First-principles data

When *RuCl₄ → *RuCl₃ + *Cl over Ru(0001) is calculated with harmonic transition-state theory on rev-vdW-DF2 (remark: this method missed its lab check on barriers; it probably has a faster way to split; further bonds break past the saddle), the log10 of the forward rate constant in s⁻¹ at 200 °C is 10.5, the log10 of the forward rate constant in s⁻¹ at 300 °C is 11.0, the log10 of the forward rate constant in s⁻¹ at 400 °C is 11.3, the log10 of the reverse reaction rate per site in s⁻¹ at unit coverages and 300 °C is 9.2 and the log10 of the reactive sticking coefficient at 300 °C is 0.0.
We ran harmonic transition-state theory on r2SCAN+rVV10//rev-vdW-DF2 on the reaction CH2CHCC* → CHCHCC* + H* on Mo(110) (remark: the same calculation in rev-vdW-DF2 missed its lab check on barriers) and found that its log10 of the forward rate constant in s⁻¹ at 200 °C is 8.7, its log10 of the forward rate constant in s⁻¹ at 300 °C is 9.5, its log10 of the forward rate constant in s⁻¹ at 400 °C is 10.1 and its log10 of the reverse reaction rate per site in s⁻¹ at unit coverages and 300 °C is 5.2.